Computed values

Crystal  Symmetry  measured  Method  Remark  Formation energy [eV per atom]
ordered CdSe0.4Te0.6  Cm, monoclinic  -  MACE-MPA-0+D3(BJ) (machine-learned potential)  -  -0.44
Mg2Hg3Zn3S8  P3m1  -  PET-OMAD-S (machine-learned potential)  -  -0.71
In2TeSe  R3m  -  PET-OMAD-S+D3(BJ) (machine-learned potential)  -  -0.30
InGaPAs  R3m, rhombohedral  -  SevenNet-l3i5 (machine-learned potential)  -  -0.30
In2Ga2SeTe3  Fmm2, orthorhombic  -  PET-MAD-S 1.6 (machine-learned potential)  -  -0.42
GeSb2SeTe3  R3m, rhombohedral  -  rev-vdW-DF2  -  -0.14
MnP-type NiGe  -  -  DFT-LDA  -  -0.31
LiIn  Pm-3m, cubic  -  MACE-MPA-0 (machine-learned potential)  -  -0.29
Ti2Rh5Ni2Al5  P4mm, tetragonal  -  SevenNet-l3i5 (machine-learned potential)  -  -0.89
AgCu5Sn6  P-3m1  -  DFT (PBEsol)  -  -0.06
Co3PdGeSi3  R3  -  r2SCAN meta-GGA  doubtful: it includes the strain energy of another functional's geometry  -0.28
MnFe2CoPd2  P2/m, monoclinic  -  PET-OMat-S (machine-learned potential)  -  -0.02
Pb2ScSbO6  Amm2, orthorhombic  -  r2SCAN meta-GGA  -  -1.99
AlTaC2  P3m1, trigonal  -  SCAN  doubtful: it includes the strain energy of another functional's geometry  -0.02
Sn2GePb  P-4m2, tetragonal  -  DFT (PBEsol)  -  0.14
InTaO4  P-4m2, tetragonal  -  DFT-LDA  -  -2.61
GeNbO4  R-3m, rhombohedral  -  SCAN  doubtful: it includes the strain energy of another functional's geometry  -1.89
MnReO5  Pnma  -  PBE+U  -  -1.82
HfVO4  Pmn21, orthorhombic  -  SCAN  doubtful: it includes the strain energy of another functional's geometry  -3.26
PtNiRuSi6  Imm2, orthorhombic  -  revPBE  doubtful: it includes the strain energy of another functional's geometry  -0.34
ordered Mg0.75Zn0.25O  Cmmm, orthorhombic  -  SevenNet-l3i5+D3(BJ) (machine-learned potential)  -  -2.47
Ba3Zr2SnO9  P4/mmm, tetragonal  -  DFT (PBEsol)  -  -3.07
In2NP  Pmc21, orthorhombic  -  PET-MAD-S 1.6 (machine-learned potential)  -  -0.15
Au2P  Fd-3m  -  PET-OMat-S (machine-learned potential)  -  0.61
Pt4SSe5Te2  P3m1, trigonal  -  DFT-LDA  doubtful: it includes the strain energy of another functional's geometry  -0.41
TiTaO4  Cmmm, orthorhombic  -  DFT-LDA  doubtful: it includes the strain energy of another functional's geometry  -3.25
ZrGeO4  P-4m2, tetragonal  -  r2SCAN meta-GGA  doubtful: it includes the strain energy of another functional's geometry  -2.53
Cd5S3SeTe  Imm2  -  r2SCAN meta-GGA  -  -0.72
IrRhCo2  R-3m, rhombohedral  -  vdW-DF2  -  0.07
FeSi-type RuSi  -  RuSi (phase not stated): formation enthalpy = -84.098 kJ/mol  DFT (PBE)  -  -0.63
Mo2GaC MAX phase  P63/mmc, hexagonal  -  DFT (PBEsol)  -  -0.20
MoSiC2  P-4m2, tetragonal  -  SCAN  -  0.43